Simulation summary

| Formula | Symmetry | experimental value | Theory | E<sub>f</sub> [eV per atom] |
|---|---|---|---|---|
| ZrBi<sub>4</sub> | I-42m | - | r2SCAN+rVV10 | -0.1 |
| La<sub>4</sub>Rh<sub>7</sub>As<sub>6</sub> | Im-3m | - | r2SCAN | -1.0 |
| BaPd<sub>2</sub>In<sub>9</sub> | P6/mmm | - | r2SCAN | -0.4 |
| Sc<sub>2</sub>MgAu<sub>6</sub> | C2/m | - | r2SCAN | -0.7 |
| K<sub>6</sub>O(PO<sub>4</sub>)Cl | F-43m | - | r2SCAN | -2.0 |
| Ba2Zn3In4Sn | P-4m2 | - | r2SCAN | -0.4 |
| ZrO2 | Pnma | ZrO2 (baddeleyite, P21/c): formation enthalpy -1100.6 kJ/mol (298 K) | r2SCAN | -3.6 |
| BiFe<sub>2</sub>GaO<sub>6</sub> | C2/c | - | r2SCAN+U | -1.6 |
| Co3RhS6 | R-3 | - | r2SCAN | -0.5 |
| SrNiRhGa<sub>2</sub> | I-4m2 | - | r2SCAN | -0.6 |
| PuO<sub>2</sub>(NO<sub>3</sub>) | Imm2 | - | r2SCAN+rVV10 | -1.7 |
| Ba2HfSeS3 | Immm | - | r2SCAN+rVV10 | -2.2 |
| BaSn<sub>4</sub>Bi<sub>2</sub> | C2/m | - | r2SCAN+rVV10 | -0.2 |
| LiAgPu2S4 | P2/m | - | r2SCAN | -1.6 |
| PdAu8Sn2 | Immm | - | r2SCAN | 0.0 |
| TlTiF5 | Imma | - | r2SCAN | -3.2 |
| Na<sub>2</sub>Mn<sub>2</sub>(C<sub>2</sub>O<sub>4</sub>)(SO<sub>3</sub>)<sub>2</sub>·2H<sub>2</sub>O | C2/c | - | r2SCAN+U+rVV10 | -1.5 |
| CrIrSbO<sub>6</sub> | P4<sub>2</sub>nm | - | r2SCAN+U | -1.6 |
| Fr<sub>3</sub>OsF<sub>7</sub> | P4/mbm | - | r2SCAN | -2.5 |
| Ce<sub>5</sub>ThP<sub>6</sub> | C2/m | - | r2SCAN | -1.8 |
| Rb<sub>2</sub>P<sub>3</sub> | Fddd | - | r2SCAN+rVV10 | -0.6 |
| KTiS<sub>2</sub> | R-3m | - | r2SCAN | -1.6 |
| RbMnCrSe3 | P21/m | - | r2SCAN+rVV10 | -1.1 |
| Sc<sub>3</sub>ZrRu<sub>2</sub> | P4/mmm | - | r2SCAN | -0.4 |
| SrPd<sub>3</sub>Rh<sub>4</sub>O<sub>12</sub> | Im-3 | - | r2SCAN | -1.0 |
| Ti<sub>6</sub>NbAl<sub>3</sub> | P2<sub>1</sub>/m | - | r2SCAN | -0.3 |
| Hf6CoP2 | P-62m | - | r2SCAN | -0.8 |
| Fe<sub>8</sub>Co<sub>2</sub>Rh | C2/m | - | r2SCAN | -0.1 |
| LiAmCl<sub>4</sub> | I4<sub>1</sub>/a | - | r2SCAN | -2.2 |
| KCaPuF6 | P-31c | - | r2SCAN+U | -3.8 |
| RbGeCl2F | P21/m | - | r2SCAN+rVV10 | -1.9 |
| K3Pd2H4 | Cmcm | - | r2SCAN | -0.3 |